{"compound": "missing O atom near the interface of a SiO₂ film on Si(110)", "system": "0.1 Å into the Si from interface 1, total charge 0, reaction: Si-Si + H2 → Si-H + H-Si", "method": "RPBE", "remark": "one path at one site in one model; not checked against measurements", "forward activation energy [eV]": 2.20, "energy of the transition state relative to the final state [eV]": 2.30, "reaction energy ΔEr (EFS − EIS) [eV]": -0.10}
{"compound": "dangling-bond center P2O≡In• near the interface between HfO₂ and an In-terminated InP(001) substrate", "system": "0.9 Å into the InP from interface 2, the lower cation-terminated (001) face of InP against HfO2, total charge +1, reaction: In-H → bare In + H in a nearby bond", "method": "DFT-r2SCAN", "remark": "one path at one site in one model; more than one step, with one saddle converged; not checked against measurements", "forward activation energy [eV]": 0.05}
{"compound": "Si dangling-bond defect of the Si_2O≡Si type near the interface of HfSiO₄ on Si(001)", "system": "0.7 Å into the Si from interface 1, the upper (001) face of Si against HfSiO4, total charge 0, reaction: Si• + H2O → Si-OH + H", "method": "DFT-HSE06", "remark": "one path at one site in one model; the start was held apart, and is no minimum; the released atom ends up bonded, not free; more than one step, with one saddle converged; the path dips below its start; not checked against measurements", "forward activation energy [eV]": 0.28}
{"compound": "an O vacancy near the interface of SiO2 on 4H-SiC(11-20)", "system": "3.2 Å into the amorphous SiO2 from interface 1, total charge 0, reaction: Si-Si + H2 → Si-H + H-Si", "method": "DFT-HSE06", "remark": "one path at one site in one model; may include a change elsewhere in the stack; not checked against measurements", "forward activation energy [eV]": 2.65, "energy of the transition state relative to the final state [eV]": 2.80, "reaction energy ΔEr (EFS − EIS) [eV]": -0.16}
{"compound": "Ge dangling-bond defect of the Ge_2O≡Ge type near the interface of HfO₂ on Ge(001)", "system": "0.4 Å into the Ge from interface 2, the lower (001) face of Ge against HfO2, total charge 0, reaction: Ge-H + H2O → Ge-OH + H2", "method": "RPBE", "remark": "one path at one site in one model; an end point may not be fully relaxed; may include a change elsewhere in the stack; more than one step, with one saddle converged; the path dips below its start; no saddle lies above both ends; not checked against measurements", "forward activation energy [eV]": 0.00}
{"compound": "vacant oxygen site near the boundary between (001)-oriented SnO and its amorphous Al₂O₃ overlayer", "system": "2.7 Å into the amorphous Al2O3 from interface 1, total charge 0, reaction: the O vacancy + H2 → 2 H on its cations", "method": "HSE06+D3(BJ)", "remark": "one path at one site in one model; not checked against measurements", "forward activation energy [eV]": 0.48}
{"compound": "normal Si-Si linkage near the interface of Si-lattice-matched strained Si₀.₅Ge₀.₅(001) with SiO₂", "system": "1.6 Å into the Si0.5Ge0.5 from interface 1, total charge 0, reaction: Si-Si + NH3 → Si-NH2 + H-Si", "method": "RPBE", "remark": "one path at one site in one model; an end point may not be fully relaxed; the start differs between HSE06 and r2SCAN; not checked against measurements", "forward activation energy [eV]": 2.43, "reaction energy ΔEr (EFS − EIS) [eV]": 0.91}
{"compound": "regular Si-O bond in the near-interface region of SiO₂ on the polar surfaces of Al₀.₂₅Ga₀.₇₅N", "system": "1.6 Å into the amorphous SiO2 from interface 1, the metal face, (0001), of Al0.25Ga0.75N against SiO2, total charge 0, reaction: Si-O + H2O → Si-OH + H-O", "method": "RPBE", "remark": "one path at one site in one model; may include a change elsewhere in the stack; not checked against measurements", "forward activation energy [eV]": 1.85, "energy of the transition state relative to the final state [eV]": 3.04, "reaction energy ΔEr (EFS − EIS) [eV]": -1.19}
{"compound": "Si dangling bond back-bonded to three Si atoms near the HfO₂/Si(001) interface", "system": "0.7 Å into the Si from interface 2, the lower (001) face of Si against HfO2, total charge 0, reaction: Si-F + H2O → Si-OH + HF", "method": "DFT-r2SCAN", "remark": "one path at one site in one model; an end point may not be fully relaxed; more than one step, with one saddle converged; the path dips below its start; not checked against measurements", "forward activation energy [eV]": 0.81}
{"compound": "V_O near the a-Al₂O₃/a-SiO₂ interface", "system": "6.1 Å into the amorphous SiO2 from interface 1, total charge +1, reaction: among the atoms of Si-H-Si, a step that breaks Si-H and forms O-H", "method": "DFT-HSE06", "remark": "one path at one site in one model; a more direct path may be much lower; may include a change elsewhere in the stack; more than one step, with one saddle converged; not checked against measurements", "forward activation energy [eV]": 3.27, "energy of the transition state relative to the final state [eV]": 1.11}
{"compound": "regular O atom near the interface of Si₄O₅N₂ on Si(001)", "system": "0.2 Å into the Si from interface 1, total charge +1, reaction: H in a bond of the channel → H on the interface's O", "method": "DFT-r2SCAN", "remark": "one path at one site in one model; an end point may not be fully relaxed; more than one step, with one saddle converged; the reactants have a lower arrangement; not checked against measurements", "forward activation energy [eV]": 0.88}
{"compound": "O vacancy close to the interface of a HfO₂/SiO₂ gate stack on Si₀.₇₅Ge₀.₂₅(001) biaxially strained to match Si", "system": "1.2 Å into the amorphous SiO2 from interface 1, the upper (001) face of Si0.75Ge0.25 against SiO2, total charge 0, reaction: Si-Si + H2O → Si-OH + H-Si", "method": "DFT-r2SCAN", "remark": "one path at one site in one model; may include a change elsewhere in the stack; not checked against measurements", "forward activation energy [eV]": 0.62, "energy of the transition state relative to the final state [eV]": 2.61, "reaction energy ΔEr (EFS − EIS) [eV]": -1.99}
{"compound": "near-interface N-Ga3 dangling bond for Al₂SiO₅ on GaN(0001)", "system": "1.1 Å into the GaN from interface 2, the N face, (000-1), of GaN against Al2SiO5, total charge +1, reaction: among the atoms of N-H + H on an anion, a step that breaks N-H and O-H and forms N-H and O-H", "method": "HISS", "remark": "one path at one site in one model; a more direct path may be much lower; more than one step, with one saddle converged; the reactants have a lower arrangement; not checked against measurements", "forward activation energy [eV]": 1.92}
{"compound": "Si dangling bond back-bonded to three Si atoms near the Al₂O₃/Si(001) interface", "system": "0.5 Å into the Si from interface 2, the lower (001) face of Si against Al2O3, total charge 0, reaction: Si-H + H2O → Si-OH + H2", "method": "DFT-r2SCAN", "remark": "one path at one site in one model; the reactants have a lower arrangement; not checked against measurements", "forward activation energy [eV]": 1.75, "reaction energy ΔEr (EFS − EIS) [eV]": -0.40}
{"compound": "O vacancy near the SiO₂/polar-GaN interfaces", "system": "1.1 Å into the amorphous SiO2 from interface 2, the N face, (000-1), of GaN against SiO2, total charge 0, reaction: Si-Si + a free H atom → Si• + H-Si, or a bridge of H", "method": "RPBE", "remark": "one path at one site in one model; not checked against measurements", "forward activation energy [eV]": 0.43, "energy of the transition state relative to the final state [eV]": 1.42, "reaction energy ΔEr (EFS − EIS) [eV]": -0.99}
{"compound": "an O vacancy near the interface of amorphous La2O3 on amorphous HfO2", "system": "5.7 Å into the amorphous La2O3 from interface 1, total charge +1, reaction: H in the O vacancy → the vacancy + H on a nearby anion", "method": "DFT-r2SCAN", "remark": "one path at one site in one model; may include a change elsewhere in the stack; a lower spin state wasn't relaxed; not checked against measurements", "forward activation energy [eV]": 2.23, "energy of the transition state relative to the final state [eV]": 0.26, "reaction energy ΔEr (EFS − EIS) [eV]": 1.98}